Formula; System; Method; Remark; Base-10 logarithm of the rate constant in s⁻¹ for crossing the activation barrier at 100 °C; Base-10 logarithm of the rate constant in s⁻¹ for crossing the activation barrier at 200 °C; Base-10 logarithm of the rate constant in s⁻¹ for crossing the activation barrier at 300 °C; Base-10 logarithm of the rate constant in s⁻¹ for crossing the activation barrier at 400 °C
a-SiO₂ (4.1 OH/nm²); "reaction O-H* + O-SiHMe(OEt)* → (O)2SiHMe* + EtOH (later ligand exchange; following O-H* + SiHMe(OEt)2 → O-SiHMe(OEt)* + EtOH; the grafted Si is bonded to one O of the surface), cell area 1.45 nm²"; transition-state theory on r2SCAN+rVV10; "this method missed its lab check on barriers; one patch of a glass that a learned potential made; the reference surface relaxed to a lower form"; -5.8; -2.1; 0.3; 2.0